Computed values

With r2SCAN, we obtain for GeS₂Sn (space group No. 123) a bulk modulus of 61 GPa.

With PBEsol, we obtain for Co₂TiZr (space group No. 225) a bulk modulus of 150 GPa.

With PBEsol, we obtain for CoSc₂Ta (space group No. 44) a lowest optical phonon at the zone centre (negative if imaginary) of 93.22 cm⁻¹.

Calculations on Co₂CrGaO₆ (space group No. 146) (+1.6% (0001) biaxial strain, out-of-plane dimension fixed) with WC yield a theoretical band gap of 0.32 eV.